Computed values

[r2SCAN] monoclinic Nb6Cr [C2/m, No. 12], -1% uniaxial strain along [100]: lowest ω_opt(Γ) (< 0 if imaginary) = 95.03 cm-1
[rev-vdW-DF2] trigonal GaPSiS [P3m1, No. 156]: lowest ω_opt(Γ) (< 0 if imaginary) = 86.45 cm-1